Calculated properties

Crystal; Space group; Method; ρ_calc [g cm⁻³]; Energy relative to competing phases [meV atom⁻¹]; E_coh per atom [eV atom⁻¹]
monoclinic Ag2MgGeS4; Pc; r2SCAN; 4.08; 0; 3.55